DFT results

- zinc-blende InAs (F-43m), Cr on In's site: HSE06 distance from the Cr atom to its nearest neighbour, As (charge +1) 2.47 Å, displacement of the Cr atom from the lattice site (charge +1) 0.09 Å, distance from the Cr atom to its nearest neighbour, As (charge 0) 2.49 Å, displacement of the Cr atom from the lattice site (charge 0) 0.03 Å